formula	system	functional	remark	result
Ag diffusion along the coincidence interface of Cu(111) with two sheets of graphene	commensurate 12:13 surface cells, θ = 16.1°, ε(graphene) = -1.5%, -1.5%	rev-vdW-DF2	the same calculation in r2SCAN missed its lab check; an idealized interface	sum of migration energy along [-101] and any defect formation energy 1.36 eV; sum of migration energy along [1-21] and any defect formation energy 1.36 eV; activation energy difference relative to bulk diffusion, along the easiest direction -0.34 eV; activation energy in the easiest direction minus the bulk value, plus the segregation energy -0.81 eV
Ni lattice diffusion in face-centred cubic Rh	-	DFT (PBEsol)	the same calculation in r2SCAN missed its lab check	diffusion activation energy Q, including any defect formation 3.77 eV
Cu diffusion along the Σ9 (221)[1-10] symmetric tilt grain boundary in fcc Ir	-	RPBE	the same calculation in r2SCAN missed its lab check	sum of migration energy along [1-10] and any defect formation energy 2.33 eV; sum of migration energy along [11-4] and any defect formation energy 2.72 eV; activation energy difference relative to bulk diffusion, along the easiest direction -1.48 eV; activation energy in the easiest direction minus the bulk value, plus the segregation energy -1.69 eV
Si diffusion along the Σ19 (331)[1-10] symmetric tilt grain boundary in fcc Al	-	RPBE	the same calculation in r2SCAN missed its lab check	sum of migration energy along [1-10] and any defect formation energy 0.31 eV; sum of migration energy along [11-6] and any defect formation energy 0.97 eV; activation energy difference relative to bulk diffusion, along the easiest direction -0.80 eV; activation energy in the easiest direction minus the bulk value, plus the segregation energy -1.05 eV
H diffusion within the Σ5 symmetric tilt grain boundary with (210) boundary plane and [001] tilt axis in fcc Ag	-	RPBE	the same calculation in r2SCAN missed its lab check	sum of migration energy along [001] and any defect formation energy 0.16 eV; sum of migration energy along [1-20] and any defect formation energy 0.15 eV; activation energy difference relative to bulk diffusion, along the easiest direction 0.02 eV; activation energy in the easiest direction minus the bulk value, plus the segregation energy -0.14 eV
Mg diffusion along the coincidence interface of Cu(111) with Ta-terminated WC-type TaN(0001)	matched at 4:3 surface cells, rotated by 30°, TaN strained by -0.6% and -0.6%	RPBE	the same calculation in r2SCAN missed its lab check; an idealized interface	sum of migration energy along [-101] and any defect formation energy 1.08 eV; sum of migration energy along [1-21] and any defect formation energy 1.08 eV; activation energy difference relative to bulk diffusion, along the easiest direction -0.47 eV; activation energy in the easiest direction minus the bulk value, plus the segregation energy -0.56 eV
F diffusion along the coherent interface of Ir(111) with Ru(0001)	surface cell ratio 1:1, misorientation 0°, Ru strain ε1 = 0.5%, ε2 = 0.5%	DFT (r2SCAN)	this method missed its lab check; an idealized interface	sum of migration energy along [-101] and any defect formation energy 3.04 eV; sum of migration energy along [1-21] and any defect formation energy 3.04 eV; activation energy difference relative to bulk diffusion, along the easiest direction 0.10 eV; activation energy in the easiest direction minus the bulk value, plus the segregation energy -0.32 eV
interfacial diffusion of C at the Mo(110)/TiN(111) coincidence interface with Ti-terminated TiN	lattices matched 14:13 by surface cells, in-plane rotation 0.8°, TiN lattice strained to fit by 0.2% and -2.7%	RPBE	the same calculation in r2SCAN missed its lab check; an idealized interface	sum of migration energy along [-111] and any defect formation energy 2.25 eV; sum of migration energy along [1-12] and any defect formation energy 2.25 eV; activation energy difference relative to bulk diffusion, along the easiest direction 1.00 eV; activation energy in the easiest direction minus the bulk value, plus the segregation energy -1.06 eV
Ga diffusion along the coincidence interface of Cu(111) with β-Si3N4(0001)	matched at 9:1 surface cells, rotated by 0°, Si3N4 strained by -0.3% and -0.3%	DFT (r2SCAN)	this method missed its lab check; an idealized interface	sum of migration energy along [-101] and any defect formation energy 1.66 eV; sum of migration energy along [1-21] and any defect formation energy 1.66 eV; activation energy difference relative to bulk diffusion, along the easiest direction -0.21 eV; activation energy in the easiest direction minus the bulk value, plus the segregation energy -0.36 eV
Ta diffusion along the Σ7 (21-30)[0001] symmetric tilt grain boundary in hcp Ru	-	DFT (PBEsol)	the same calculation in r2SCAN missed its lab check; may depend on the cell's width	sum of migration energy along [0001] and any defect formation energy 3.65 eV; activation energy difference relative to bulk diffusion, along the easiest direction -1.71 eV; activation energy in the easiest direction minus the bulk value, plus the segregation energy -2.85 eV
diffusion of Cu along the coincidence interface between Al(111) and N-terminated TiN(111)	lattices matched 13:12 by surface cells, in-plane rotation 16.1°, TiN lattice strained to fit by -1.7% and -1.7%	DFT (PBEsol)	the same calculation in r2SCAN missed its lab check; an idealized interface; the clean interface may be only metastable	sum of migration energy along [-101] and any defect formation energy 1.15 eV; sum of migration energy along [1-21] and any defect formation energy 1.15 eV; activation energy difference relative to bulk diffusion, along the easiest direction -0.19 eV; activation energy in the easiest direction minus the bulk value, plus the segregation energy -0.46 eV
H diffusion along the coincidence-site-lattice interface between Ir(111) and Ta-terminated WC-structured TaN(0001)	lattices matched 16:13 by surface cells, in-plane rotation 13.9°, TaN lattice strained to fit by 2.7% and 2.7%	DFT (PBEsol)	the same calculation in r2SCAN missed its lab check; an idealized interface	sum of migration energy along [-101] and any defect formation energy 1.16 eV; sum of migration energy along [1-21] and any defect formation energy 1.16 eV; activation energy difference relative to bulk diffusion, along the easiest direction 0.74 eV; activation energy in the easiest direction minus the bulk value, plus the segregation energy -0.39 eV
N diffusion along the Σ11 (113)[1-10] symmetric tilt grain boundary in bcc Mo	-	RPBE	the same calculation in r2SCAN missed its lab check	sum of migration energy along [1-10] and any defect formation energy 1.16 eV; sum of migration energy along [33-2] and any defect formation energy 2.98 eV; activation energy difference relative to bulk diffusion, along the easiest direction 0.47 eV; activation energy in the easiest direction minus the bulk value, plus the segregation energy -1.79 eV
Hf diffusion along the coincidence-site-lattice interface between Rh(111) and O-terminated α-quartz SiO2(0001)	lattices matched 13:4 by surface cells, in-plane rotation 13.9°, SiO2 lattice strained to fit by -1.5% and -1.5%	DFT (r2SCAN)	this method missed its lab check; an idealized interface; metastable, as the host can rebuild around the defect	sum of migration energy along [-101] and any defect formation energy 2.17 eV; sum of migration energy along [1-21] and any defect formation energy 2.17 eV; activation energy difference relative to bulk diffusion, along the easiest direction -1.37 eV; activation energy in the easiest direction minus the bulk value, plus the segregation energy -3.90 eV
C diffusion along the coincidence interface of Cu(111) with C-terminated 3C-SiC(-1-1-1)	lattices matched 13:9 by surface cells, in-plane rotation 13.9°, SiC lattice strained to fit by -1.4% and -1.4%	DFT (PBEsol)	the same calculation in r2SCAN missed its lab check; an idealized interface	sum of migration energy along [-101] and any defect formation energy 1.15 eV; sum of migration energy along [1-21] and any defect formation energy 1.15 eV; activation energy difference relative to bulk diffusion, along the easiest direction -0.05 eV; activation energy in the easiest direction minus the bulk value, plus the segregation energy -0.26 eV
Al diffusion along the coincidence interface of Ru(0001) with O-terminated α-quartz SiO2(0001)	matched at 13:4 surface cells, rotated by 13.9°, SiO2 strained by -0.9% and -0.9%	DFT (PBEsol)	the same calculation in r2SCAN missed its lab check; an idealized interface; may depend on the cell's width	sum of migration energy along [2-1-10] and any defect formation energy 1.95 eV; sum of migration energy along [01-10] and any defect formation energy 1.95 eV; activation energy difference relative to bulk diffusion, along the easiest direction -3.09 eV; activation energy in the easiest direction minus the bulk value, plus the segregation energy -5.79 eV
F diffusion along the Σ = 5 symmetrical [001] tilt boundary on the (210) plane in body-centred cubic W	-	RPBE	the same calculation in r2SCAN missed its lab check	sum of migration energy along [001] and any defect formation energy 0.85 eV; sum of migration energy along [1-20] and any defect formation energy 2.30 eV; activation energy difference relative to bulk diffusion, along the easiest direction -0.29 eV; activation energy in the easiest direction minus the bulk value, plus the segregation energy -3.43 eV
Ru diffusion within the Σ5 symmetric tilt grain boundary with (310) boundary plane and [001] tilt axis in fcc Cu	-	DFT (r2SCAN)	this method missed its lab check; may depend on the cell's width	sum of migration energy along [1-30] and any defect formation energy 1.80 eV; activation energy difference relative to bulk diffusion, along the easiest direction -1.00 eV; activation energy in the easiest direction minus the bulk value, plus the segregation energy -1.28 eV
Ca diffusion along the coincidence interface of Rh(111) with Al-terminated α-Al2O3(0001)	matched at 3:1 surface cells, rotated by 30°, Al2O3 strained by -2.2% and -2.2%	RPBE	the same calculation in r2SCAN missed its lab check; an idealized interface; the cell's two interfaces act on each other across the thin layer	sum of migration energy along [-101] and any defect formation energy 2.05 eV; sum of migration energy along [1-21] and any defect formation energy 2.05 eV; activation energy difference relative to bulk diffusion, along the easiest direction -0.86 eV; activation energy in the easiest direction minus the bulk value, plus the segregation energy -3.07 eV
Au diffusion along the coincidence-site-lattice interface between Ir(111) and O-terminated α-quartz SiO2(0001)	lattices matched 13:4 by surface cells, in-plane rotation 13.9°, SiO2 lattice strained to fit by -0.4% and -0.4%	DFT (PBEsol)	the same calculation in r2SCAN missed its lab check; an idealized interface; may depend on the cell's width	sum of migration energy along [-101] and any defect formation energy 2.65 eV; sum of migration energy along [1-21] and any defect formation energy 2.65 eV; activation energy difference relative to bulk diffusion, along the easiest direction -1.69 eV; activation energy in the easiest direction minus the bulk value, plus the segregation energy -3.18 eV
diffusion of Bi along the coincidence interface between Rh(111) and Ti-terminated TiN(111)	lattices matched 16:13 by surface cells, in-plane rotation 13.9°, TiN lattice strained to fit by -0.4% and -0.4%	DFT (r2SCAN)	this method missed its lab check; an idealized interface	sum of migration energy along [-101] and any defect formation energy 2.98 eV; sum of migration energy along [1-21] and any defect formation energy 2.98 eV; activation energy difference relative to bulk diffusion, along the easiest direction -0.20 eV; activation energy in the easiest direction minus the bulk value, plus the segregation energy -0.64 eV
Mg diffusion along the coincidence interface of Cu(001) with TiN(001)	lattices matched 13:9 by surface cells, in-plane rotation 33.7°, TiN lattice strained to fit by 1.5% and 1.5%	DFT (r2SCAN)	this method missed its lab check; an idealized interface	sum of migration energy along [110] and any defect formation energy 1.31 eV; sum of migration energy along [-110] and any defect formation energy 1.31 eV; activation energy difference relative to bulk diffusion, along the easiest direction -0.47 eV; activation energy in the easiest direction minus the bulk value, plus the segregation energy -1.18 eV
Nb self-diffusion along the Σ5 (210)[001] symmetric tilt grain boundary in bcc Nb	-	DFT (PBEsol)	the same calculation in r2SCAN missed its lab check; may depend on the cell's width	sum of migration energy along [1-20] and any defect formation energy 2.52 eV; activation energy difference relative to bulk diffusion, along the easiest direction -2.46 eV
O diffusion along the Ir(111)/β-Si3N4(0001) coincidence interface	lattices matched 25:3 by surface cells, in-plane rotation 30°, Si3N4 lattice strained to fit by 3.2% and 3.2%	DFT (r2SCAN)	this method missed its lab check; an idealized interface; metastable, as the host can rebuild around the defect; some host atoms leave their sites in the lowest form	sum of migration energy along [-101] and any defect formation energy 2.87 eV; sum of migration energy along [1-21] and any defect formation energy 2.87 eV; activation energy difference relative to bulk diffusion, along the easiest direction 0.00 eV; activation energy in the easiest direction minus the bulk value, plus the segregation energy -3.92 eV